{"compound": "tetragonal WMgSiN4", "space_group": "I-4", "method": "DFT (r2SCAN)", "shear modulus [GPa]": 57, "Young's modulus [GPa]": 147}
{"compound": "TiTa3N4", "space_group": "P-6m2", "method": "DFT (r2SCAN)", "shear modulus [GPa]": 231, "Young's modulus [GPa]": 562}
{"compound": "WAl12", "space_group": "P3", "method": "DFT (r2SCAN)", "shear modulus [GPa]": 67, "Young's modulus [GPa]": 168}
{"compound": "monoclinic AlYSr2Li4SiN6", "space_group": "Cm", "method": "DFT (r2SCAN)", "shear modulus [GPa]": 66, "Young's modulus [GPa]": 162}
{"compound": "orthorhombic NiTe2O5", "space_group": "Pbcn", "method": "r2SCAN+U", "shear modulus [GPa]": 40, "Young's modulus [GPa]": 102}
{"compound": "ThHf2ZrN4", "space_group": "R-3m", "method": "DFT (r2SCAN)", "shear modulus [GPa]": 163, "Young's modulus [GPa]": 398}
{"compound": "monoclinic RuAlHg6Mg8Te16", "space_group": "Cm", "method": "r2SCAN+rVV10", "shear modulus [GPa]": 13, "Young's modulus [GPa]": 36}
{"compound": "orthorhombic Al3Cu", "space_group": "Pmm2", "system": "NM calculation", "method": "DFT (r2SCAN)", "shear modulus [GPa]": 15.2, "Young's modulus [GPa]": 43.4}
{"compound": "tetragonal Zn4CuBa4Cs2Ge4Si25", "space_group": "I-4", "method": "DFT (r2SCAN)", "shear modulus [GPa]": 52, "Young's modulus [GPa]": 125}
{"compound": "monoclinic HfSm2N3", "space_group": "C2/c", "method": "DFT (r2SCAN)", "shear modulus [GPa]": 131, "Young's modulus [GPa]": 318}
{"compound": "monoclinic NiS2O7", "space_group": "P21/c", "method": "r2SCAN+U", "shear modulus [GPa]": 25, "Young's modulus [GPa]": 55}
{"compound": "MgHg4S5", "space_group": "I-4", "method": "r2SCAN+rVV10", "shear modulus [GPa]": 14, "Young's modulus [GPa]": 40}
{"compound": "orthorhombic indium(II) sulfide", "space_group": "Pnnm", "method": "DFT (r2SCAN)", "shear modulus [GPa]": 20, "Young's modulus [GPa]": 47}
{"compound": "orthorhombic GdLiH2O", "space_group": "Pnma", "method": "DFT (r2SCAN)", "shear modulus [GPa]": 51, "Young's modulus [GPa]": 128}
{"compound": "orthorhombic Ti4GaGe2SbO16", "space_group": "Pmma", "method": "r2SCAN+rVV10", "shear modulus [GPa]": 114, "Young's modulus [GPa]": 292}
{"compound": "monoclinic TiIn3Se3S2", "space_group": "Pm", "method": "r2SCAN+rVV10", "shear modulus [GPa]": 17, "Young's modulus [GPa]": 44}
{"compound": "monoclinic Sc8Rb3S12", "space_group": "P2/m", "method": "r2SCAN+rVV10", "shear modulus [GPa]": 32, "Young's modulus [GPa]": 81}
{"compound": "tetragonal Ir5Mg3Sc8Ba2", "space_group": "I4/mmm", "method": "DFT (r2SCAN)", "shear modulus [GPa]": 16, "Young's modulus [GPa]": 39}
{"compound": "cubic GaZn4Ir8Si3", "space_group": "Pm-3m", "method": "DFT (r2SCAN)", "shear modulus [GPa]": 97, "Young's modulus [GPa]": 260}
{"compound": "orthorhombic yttrium monosilicide", "space_group": "Cmcm", "method": "DFT (r2SCAN)", "shear modulus [GPa]": 66, "Young's modulus [GPa]": 159}
{"compound": "NaCaTa2N4", "space_group": "R-3m", "method": "DFT (PBEsol)", "shear modulus [GPa]": 118, "Young's modulus [GPa]": 286}
{"compound": "Pd5AgSn2", "space_group": "Pbam", "method": "DFT (r2SCAN)", "shear modulus [GPa]": 46, "Young's modulus [GPa]": 124}
{"compound": "triclinic Lu7TlGe4O20", "space_group": "P1", "method": "DFT (r2SCAN)", "shear modulus [GPa]": 48, "Young's modulus [GPa]": 125}
{"compound": "orthorhombic Rh2Y2NaO7", "space_group": "Cmc21", "method": "r2SCAN+rVV10", "shear modulus [GPa]": 56, "Young's modulus [GPa]": 150}